Computed values

- monoclinic hafnia (#14), vacancy-Sc pair (V_O–Sc_Hf), charge -1, on the O site with 4 Hf at 2.14 to 2.25 Å, atom: Hf with 6 O at 2.05 to 2.21 Å, 2.1 Å from the defect: r²SCAN (remark: the vacancy's electrons may be shared out unevenly) Bader charge of Hf (ground state) 2.05 e, change in the Bader charge of Hf (from the perfect crystal) -0.60 e